First-principles data

diamond-cubic germanium, Sb–Si defect pair (Sb_Ge–Si_Ge), at the measured lattice, charge +1, atom: Si with 3 Ge at 2.40 Å and 1 Sb at 2.58 Å, part of the defect
functional: HSE06 ΔSCF on r2SCAN geometries
remark: such values missed their lab check; one k-point can split like atoms by about 0.3 eV; the frozen core may make Si's shifts 10 to 20% too large
Si 2p BE shift referenced to the silicon-on-germanium defect with charge 0: 0.44 eV

amorphous ternary oxide containing gallium and zinc in a mole ratio of 5 to 1, O atom (neighbours Ga at 1.77 Å (which has 4 O), Ga at 1.79 Å (5 O)), quenched structure 1, no defects, broadening of 1 eV, energy axis shifted so the ZnO peak matches experiment
functional: LAK with a full core hole on r2SCAN geometries
remark: such values missed their lab check; a learned potential made the glass
leading-edge position of the O K-edge XAS at σ_abs = 0.25 Mb: 531.66 eV
center of gravity of the O K-edge absorption from 528 to 548 eV: 538.52 eV
position of the 1st of 2 absorption peaks at the O K edge: 533.9 eV
O K-edge XAS peak position (peak 2 of 2): 537.3 eV

the reaction Ru(EtCp)(dmpd)* → Ru(CH3C(CH)CHC(CH2)CH3)(EtCp)* + H* on Ru(10-15), dmpd: 2,4-dimethylpentadienyl
functional: harmonic transition-state theory on RPBE//rev-vdW-DF2
remark: an adsorbate's ring lies on the surface, and has nearly left its metal
log10 of the reverse reaction rate per site in s⁻¹ at unit coverages and 300 °C: 0.1

monoclinic ZrO2 in P21/c, Cl on O's site, charge +1, at a 3-fold site of O, C1 symmetry
functional: PBEsol at r2SCAN's lattice
average distance between the defect Cl atom and 2 neighboring Zr atoms: 2.432 Å

bare, unpassivated (001) surface of the monoclinic polymorph of HfO₂, C atom (bonded to 3 H and Al; one of 2 alike) of intact adsorbed AlMe2(OiPr), at a coverage of 0.95/nm²
functional: r2SCAN on r2SCAN+rVV10 geometries
remark: the surface is metastable, as it has a lower form; at best metastable, as a reacted form is lower; a bond of the surface opens
C Bader charge (ground state): -0.69 e
Bader charge on core-ionised C, counting the hole's positive charge: -1.38 e
Bader electron gain ΔN of the adsorbate in response to core ionization (overestimates the transferred charge): 0.12
spread of the C 1s initial-state shifts across like atoms (highest minus lowest): 0.20 eV

zinc-blende SiGe in F-43m, Fe on Si's site, an ordered alloy, in its lowest form at each charge
functional: DD-r2SCAN
remark: not checked against measurements
E(-2/-1) - E_VBM: 1.02 eV
pressure coefficient of the (-1/-2) transition level relative to the valence band maximum: 4 meV/GPa
d[E_C − ε(-1/-2)]/dP: -20 meV/GPa

HF-induced splitting of MoO₂(OH)-OMoO₂OH (MoO₃ model cluster) at its Mo–O bond under aqueous conditions, no additional explicit waters, 1 M etchant, path with the incoming group binding the metal first
functional: ωB97M-V/SMD//B3LYP-D4
remark: this method missed its lab check; includes the metal's uptake of water; the metal may hold too few waters; forms with a further bridge, which can be much lower, were left out
E_el(reactant complex) − E_el(separated reactants): -27.1 kJ/mol
ΔE_el(separated reactants → TS1, Mo–F formation + H transfer): 7.4 kJ/mol
ΔE_elec (separated reactants → INT, bond intact, new metal-bound group other than H2O): -64.3 kJ/mol
electronic energy change from the isolated reactants to transition state 2 (Mo-O bond dissociation): -25.6 kJ/mol
E_elec(PC) rel. to isolated reactants: -33.3 kJ/mol

amorphous In-Ga-Zn oxide (In:Ga:Zn = 2:3:1), In atom (bonded to 6 O; 3.97 Å from the defect) at an O vacancy holding two H (charge 0; as two H on metals; the missing O was bonded to 2 In and 1 Ga; nearest metals Ga at 1.8 Å, In at 2.1 Å, In at 2.5 Å, Ga at 3.0 Å and Zn at 3.0 Å)
functional: r2SCAN
remark: not checked against measurements; a learned potential made the glass; with the core hole its sign may differ
ΔE_B(In 1s, initial state) with respect to the pristine-film In average: -0.20 eV
change in the atom's initial-state In 1s binding energy on introducing the defect: -0.03 eV

tetragonal polymorph of ZrO₂ (P42/nmc) with tin replacing 6.25% of the host cations, 0% biaxial strain relative to the polar phase's (111) plane, lowest-energy orientation for this phase, one Zr₃₀Sn₂O₆₄ SQS cell
functional: r2SCAN
remark: the same calculation in r2SCAN+rVV10 missed its lab check
ΔE vs. polar Pca21 film: 28.3 meV per formula unit

osmium monosilicide in Pm3̄m, unsupported Ø 0.44 nm nanowire with [111] axial orientation, made, 6 atoms/cell, cell formula Os₃Si₃, 300 K, I ∥ wire axis
functional: r2SCAN
remark: not checked against measurements; magnetic here, unlike the bulk, perhaps spuriously
conductance in the ballistic limit: 3.00 G₀
Sharvin conductance per unit cross section G_Sh/A: 1.55 ×10¹⁵ S/m²
conductance per unit cross section relative to bulk in the ballistic limit: 3.30
conductivity ratio σ/σ_bulk assuming equal, constant relaxation times: 2.52
G↑/(G↑ + G↓) in the ballistic limit (↑ = majority spin): 50 %

amorphous Ru₃₇Ta₃₇N₂₆ with one added Re atom, optimized from starting points in the largest free-volume pockets, avg. over sites
functional: PBEsol on r2SCAN geometries
remark: the same calculation in r2SCAN missed its lab check; a learned potential made the glass; single hops understate the barrier to diffusion
energy barrier of the most facile single hop: 1.47 eV
solution energy at the transition state of the lowest-barrier hop (bulk Re reference): 2.90 eV

Si dangling bond (backed by two O and one Si) with As in place of the Si near the interface of SiO2 on Si0.75Ge0.25(110) strained to Si, a-SiO₂ side of interface 1, d = 1.4 Å
functional: HISS
remark: one site in one model; not checked against measurements
passivation reaction energy (negative if exothermic) exchanging atoms with grey As and Si (Fermi level at mid-gap of Si0.75Ge0.25): 1.29 eV

clean Re(0001) surface, surface Re atom (bonded to 9 Re, and to C and Si of the adsorbate; 0.1 Å above the adsorbate-free surface's top heavy atom) beside the adsorbed product of the step SiMe3(NMe2) → SiMe3* + NMe2*, at a coverage of 0.95/nm²
functional: RPBE ΔSCF on r2SCAN+rVV10 geometries
remark: its lab check passed, but had no case like this; the product may have lower forms
BE(Re 4f7/2) relative to the Fermi edge with single-line experimental calibration: 40.40 eV
Re 4f7/2 chemical shift referenced to the substrate's own Re 4f7/2 line: -0.04 eV

the third transition state in the aqueous cleavage of the Ge-Si bond of Ge(SiH3)(OH)F-SiH3 (a cluster model of SiGe) by F⁻, 3 further explicit waters, etchant at 1 mol/L, associative path; at this point: H transfer
functional: B3LYP-D4/C-PCM
Ge–Si_LG distance (LG: leaving group): 4.255 Å
abs(ν_imag): 676 cm⁻¹

dissociation of adsorbed CH₃CH₂OH into adsorbed CH₂CH₂OH and H on O-precovered Mo(110) (10.7 O atoms per nm²), periodic surface cell of 1.12 square nanometres
functional: rev-vdW-DF2
remark: this method missed its lab check on clean surfaces' barriers; the layer has a lower arrangement that the search missed; the layer rearranges into a higher form than its reference, and a lower one may exist
activation energy (E_a) relative to the adsorbed reactant state: 1.00 eV
coverage-induced shift of the transition-state energy from its clean-surface value, both relative to the gas phase: 0.13 eV

amorphous In-Ga-Zn oxide (In:Ga:Zn = 1:3:6), 12 O atoms (those within 4 Å of the defect) at interstitial H (charge -1; as H on metal; nearest metals Zn at 1.7 Å, Ga at 1.9 Å, Ga at 2.8 Å, In at 2.8 Å and Zn at 2.9 Å)
functional: r2SCAN
remark: not checked against measurements; a learned potential made the glass; usually not the lowest form at this charge; without the cell's charged background, about 0.2 eV higher per unit of positive charge
initial-state contribution to the mean oxygen 1s binding-energy shift from the same atoms in the absence of the defect: -0.08 eV